{"formula": "monoclinic nickel phosphorus trisulfide (NiPS3)", "sg": "C2/m, monoclinic", "case": "free-standing 2D crystal, number of layers: 2", "xc": "PBE+D3(BJ)", "remark": "not the ground state", "average nearest-neighbor distance [angstrom]": 2.122, "distance between the outermost atomic planes [angstrom]": 9.248, "mean interlayer distance [angstrom]": 6.197}
{"formula": "epsilon-indium monoselenide", "sg": "P-6m2, hexagonal", "case": "free-standing 2D crystal, number of layers: 2", "xc": "PBE+D3(BJ)", "average nearest-neighbor distance [angstrom]": 2.661, "distance between the outermost atomic planes [angstrom]": 13.70, "mean interlayer distance [angstrom]": 8.323}
{"formula": "RhCo", "case": "(100)-oriented slab, t_film ≈ 8 Å, surface ∥ parent {0001}_hex, Ru replacing the outermost Co", "xc": "DFT (PBEsol)", "average nearest-neighbor distance [angstrom]": 2.530, "distance between the outermost atomic planes [angstrom]": 6.378, "dNN between a substituted site and the rest of the film [angstrom]": 2.503}
{"formula": "trigonal NiCu2Al(11-20) slab", "sg": "P3m1, trigonal", "case": "film 4.0 angstroms in thickness", "xc": "DFT (PBE)", "average nearest-neighbor distance [angstrom]": 2.431, "height difference between the highest and lowest nuclei in the film [angstrom]": 3.093, "shortest interatomic distance [angstrom]": 2.383}
{"formula": "NiAs-type NiBi", "sg": "P63/mmc", "case": "(11-20) surface, 6.2 Å film", "xc": "r2SCAN meta-GGA", "average nearest-neighbor distance [angstrom]": 2.620, "height difference between the highest and lowest nuclei in the film [angstrom]": 4.189, "shortest interatomic distance [angstrom]": 2.578}
{"formula": "vanadium dioxide(R)", "case": "(100) facet, film 11.4 angstroms in thickness", "xc": "DFT (PBEsol)", "average nearest-neighbor distance [angstrom]": 1.844, "height difference between the highest and lowest nuclei in the film [angstrom]": 11.04, "shortest interatomic distance [angstrom]": 1.745}
{"formula": "CoPt2NiSi2", "sg": "R3m", "case": "(11-20) surface, 5.8 Å film", "xc": "DFT (PBE)", "average nearest-neighbor distance [angstrom]": 2.296, "height difference between the highest and lowest nuclei in the film [angstrom]": 3.849, "shortest interatomic distance [angstrom]": 2.247}
{"formula": "orthorhombic NbPS(001) slab", "sg": "Immm, orthorhombic", "case": "film 6.0 angstroms in thickness", "xc": "DFT (PBE)", "average nearest-neighbor distance [angstrom]": 2.452, "height difference between the highest and lowest nuclei in the film [angstrom]": 4.809, "shortest interatomic distance [angstrom]": 2.235}
{"formula": "rock-salt yttrium nitride(110) slab", "sg": "Fm-3m, cubic", "case": "film 5.1 angstroms in thickness", "xc": "r2SCAN meta-GGA", "average nearest-neighbor distance [angstrom]": 2.369, "height difference between the highest and lowest nuclei in the film [angstrom]": 3.275, "shortest interatomic distance [angstrom]": 2.355}
{"formula": "orthorhombic B3P2N", "sg": "Cmcm, orthorhombic", "case": "free-standing 2D crystal, 1-layer-thick film", "xc": "rev-vdW-DF2", "average nearest-neighbor distance [angstrom]": 1.596, "distance between the outermost atomic planes [angstrom]": 0.000, "unit cell dimension a [angstrom]": 5.166}
{"formula": "PdPt", "case": "(101)-oriented slab, slab thickness ca. 11 Å, Miller indices {111} in the underlying cubic lattice, Ni substitution at the outermost Pd positions", "xc": "DFT (PBE)", "average nearest-neighbor distance [angstrom]": 2.679, "distance between the outermost atomic planes [angstrom]": 9.008, "dNN between a substituted site and the rest of the film [angstrom]": 2.617}
{"formula": "FeS", "sg": "P4/nmm", "case": "sheet, 3 layers", "xc": "PBE+D3(BJ)", "remark": "doubtful", "average nearest-neighbor distance [angstrom]": 2.157, "distance between the outermost atomic planes [angstrom]": 12.24, "mean interlayer distance [angstrom]": 4.898}
{"formula": "hexagonal Cu3Sn(0001) slab", "sg": "P6_3/mmc, hexagonal", "case": "film 6.5 angstroms in thickness", "xc": "DFT (PBE)", "average nearest-neighbor distance [angstrom]": 2.655, "height difference between the highest and lowest nuclei in the film [angstrom]": 4.880, "shortest interatomic distance [angstrom]": 2.607}
{"formula": "cubic potassium hexachloropalladate(IV) (K2PdCl6)", "sg": "Fm-3m, cubic", "case": "(111) facet, film 23.0 angstroms in thickness", "xc": "DFT (PBE)", "average nearest-neighbor distance [angstrom]": 2.590, "height difference between the highest and lowest nuclei in the film [angstrom]": 20.00, "shortest interatomic distance [angstrom]": 2.343}
{"formula": "rhombohedral InGaO3(0001) slab", "sg": "R-3, rhombohedral", "case": "film 18.8 angstroms in thickness", "xc": "DFT (PBEsol)", "average nearest-neighbor distance [angstrom]": 1.986, "height difference between the highest and lowest nuclei in the film [angstrom]": 16.71, "shortest interatomic distance [angstrom]": 1.919}
{"formula": "molybdenum (Mo)", "case": "(001)-oriented slab, roughly 8 Å in thickness, outermost Mo sites occupied by W", "xc": "DFT (PBE)", "average nearest-neighbor distance [angstrom]": 2.663, "distance between the outermost atomic planes [angstrom]": 6.042, "dNN between a substituted site and the rest of the film [angstrom]": 2.641}
{"formula": "orthorhombic HfZrC(100) slab", "sg": "Pmn2_1, orthorhombic", "case": "film 8.3 angstroms in thickness", "xc": "DFT-LDA", "average nearest-neighbor distance [angstrom]": 2.178, "height difference between the highest and lowest nuclei in the film [angstrom]": 6.519, "shortest interatomic distance [angstrom]": 2.112}
{"formula": "LiSi2N3", "case": "(110)-oriented slab, about 9 Å thick, orientation given in the ordered crystal's axes, with copper in place of the outermost lithium", "xc": "DFT (PBE)", "average nearest-neighbor distance [angstrom]": 1.746, "distance between the outermost atomic planes [angstrom]": 8.352, "dNN between a substituted site and the rest of the film [angstrom]": 1.881}
{"formula": "orthorhombic cobalt aluminide (CoAl)", "sg": "Pmmn, orthorhombic", "case": "(100) facet, film 9.4 angstroms in thickness", "xc": "DFT (PBE)", "average nearest-neighbor distance [angstrom]": 2.429, "height difference between the highest and lowest nuclei in the film [angstrom]": 8.178, "shortest interatomic distance [angstrom]": 2.386}
{"formula": "lautite (CuAsS)", "case": "(100) facet, film 22.9 angstroms in thickness", "xc": "DFT (PBE)", "average nearest-neighbor distance [angstrom]": 2.282, "height difference between the highest and lowest nuclei in the film [angstrom]": 21.07, "shortest interatomic distance [angstrom]": 2.222}
{"formula": "η-AuSn4(001) slab", "sg": "Ccce, orthorhombic", "case": "film 9.8 angstroms in thickness", "xc": "DFT (PBE)", "average nearest-neighbor distance [angstrom]": 2.829, "height difference between the highest and lowest nuclei in the film [angstrom]": 8.854, "shortest interatomic distance [angstrom]": 2.769}
{"formula": "fergusonite lutetium tantalate(010) slab", "sg": "C2/c, monoclinic", "case": "film 5.4 angstroms in thickness", "xc": "DFT (PBE)", "average nearest-neighbor distance [angstrom]": 1.919, "height difference between the highest and lowest nuclei in the film [angstrom]": 4.662, "shortest interatomic distance [angstrom]": 1.875}
{"formula": "BiAsSe2Te", "sg": "R3m", "case": "sheet, 2 layers", "xc": "PBE+D3(BJ)", "average nearest-neighbor distance [angstrom]": 2.803, "distance between the outermost atomic planes [angstrom]": 16.52, "mean interlayer distance [angstrom]": 9.482}
{"formula": "monoclinic Cr2MoS6", "sg": "C2/m, monoclinic", "case": "free-standing 2D crystal, 1-layer-thick film", "xc": "PBE+D3(BJ)", "average nearest-neighbor distance [angstrom]": 2.280, "distance between the outermost atomic planes [angstrom]": 3.256, "unit cell dimension a [angstrom]": 3.080, "unit-cell edge length b [angstrom]": 16.28}
{"formula": "orthorhombic TaNbAsP(010) slab", "sg": "Imm2, orthorhombic", "case": "film 10.2 angstroms in thickness", "xc": "DFT (PBEsol)", "average nearest-neighbor distance [angstrom]": 2.511, "height difference between the highest and lowest nuclei in the film [angstrom]": 8.812, "shortest interatomic distance [angstrom]": 2.458}
{"formula": "orthorhombic iron(III) niobate (FeNbO4)", "sg": "Cmmm, orthorhombic", "case": "(010) facet, film 13.4 angstroms in thickness", "xc": "DFT (PBEsol)", "remark": "not the ground state", "average nearest-neighbor distance [angstrom]": 1.945, "height difference between the highest and lowest nuclei in the film [angstrom]": 12.79, "shortest interatomic distance [angstrom]": 1.910}
{"formula": "rutile-type chromium dioxide(001) slab", "case": "film 5.8 angstroms in thickness", "xc": "DFT (PBEsol)", "average nearest-neighbor distance [angstrom]": 1.755, "height difference between the highest and lowest nuclei in the film [angstrom]": 4.664, "shortest interatomic distance [angstrom]": 1.723}
{"formula": "rock-salt ScN", "sg": "Fm-3m", "case": "(001) surface, 8.9 Å film", "xc": "DFT (PBEsol)", "average nearest-neighbor distance [angstrom]": 2.171, "height difference between the highest and lowest nuclei in the film [angstrom]": 6.596, "shortest interatomic distance [angstrom]": 2.161}
{"formula": "monoclinic RuCoGeSi(001) slab", "sg": "P2_1, monoclinic", "case": "film 9.4 angstroms in thickness", "xc": "DFT (PBEsol)", "average nearest-neighbor distance [angstrom]": 2.339, "height difference between the highest and lowest nuclei in the film [angstrom]": 8.539, "shortest interatomic distance [angstrom]": 2.259}
{"formula": "tetragonal NaMnP(100) slab", "sg": "P4/nmm, tetragonal", "case": "film 9.3 angstroms in thickness", "xc": "DFT (PBEsol)", "average nearest-neighbor distance [angstrom]": 2.469, "height difference between the highest and lowest nuclei in the film [angstrom]": 7.811, "shortest interatomic distance [angstrom]": 2.229}
{"formula": "orthorhombic dicobalt carbide (Co2C)", "sg": "Pnnm, orthorhombic", "case": "(100) facet, film 6.5 angstroms in thickness", "xc": "DFT (PBEsol)", "average nearest-neighbor distance [angstrom]": 1.863, "height difference between the highest and lowest nuclei in the film [angstrom]": 5.126, "shortest interatomic distance [angstrom]": 1.841}
{"formula": "D03 Fe3Ga(110) slab", "sg": "Fm-3m, cubic", "case": "film 4.0 angstroms in thickness", "xc": "DFT (PBEsol)", "average nearest-neighbor distance [angstrom]": 2.393, "height difference between the highest and lowest nuclei in the film [angstrom]": 2.699, "shortest interatomic distance [angstrom]": 2.359}